| compound | symmetry | theory | shear modulus G [GPa] | modulus of elasticity in tension [GPa] | lateral contraction ratio ν | density ρ [g cm⁻³] | bulk modulus [GPa] | universal anisotropy index A^U |
|---|---|---|---|---|---|---|---|---|
| cubic intermetallic TiTaCrIr | F$\bar{4}$3m, cubic | DFT (r2SCAN) | 109 | 284 | 0.31 | 13.3 | 245 | 0.43 |
| orthorhombic Y$_3$InS (yttrium indium sulfide) | Cmcm, orthorhombic | r2SCAN+rVV10 | 41.5 | 104 | 0.26 | 5.24 | 70.3 | 0.56 |
| monoclinic Ba$_2$SrMoO$_6$ (barium strontium molybdenum oxide) | P2$_1$/c, monoclinic | DFT (r2SCAN) | 37.3 | 101 | 0.35 | 5.83 | 111 | 0.85 |
| rhombohedral intermetallic EuNi$_5$In | R$\bar{3}$m, rhombohedral | DFT (r2SCAN) | 53.0 | 140 | 0.32 | 9.18 | 128 | 0.23 |
| SrLaNi2P2 | P-3m1 | DFT (r2SCAN) | 48.9 | 125 | 0.28 | 5.76 | 95.3 | 0.11 |
| La3CuN3 | P4/mmm | DFT (r2SCAN) | 63.3 | 162 | 0.28 | 6.99 | 121 | 0.33 |
| monoclinic intermetallic PdPtSn | P2$_1$/m, monoclinic | DFT (r2SCAN) | 43.7 | 119 | 0.36 | 13.3 | 135 | 1.0 |
| tetragonal intermetallic Pd$_4$Ag$_3$Al | I4/mmm, tetragonal | DFT (r2SCAN) | 39.5 | 109 | 0.38 | 10.4 | 145 | 3.6 |
| YScIrCu | F-43m | DFT (r2SCAN) | 37.8 | 102 | 0.36 | 8.73 | 118 | 0.01 |
| orthorhombic intermetallic TiPd$_4$Pt$_3$ | Immm, orthorhombic | DFT (r2SCAN) | 81.1 | 216 | 0.33 | 14.7 | 215 | 0.56 |
| orthorhombic intermetallic VWCr$_3$ | Cmcm, orthorhombic | DFT (r2SCAN) | 110 | 269 | 0.23 | 9.87 | 165 | 0.32 |
| RbGaS2 | C2/c | r2SCAN+rVV10 | 17.7 | 45.3 | 0.28 | 3.51 | 34.6 | 0.55 |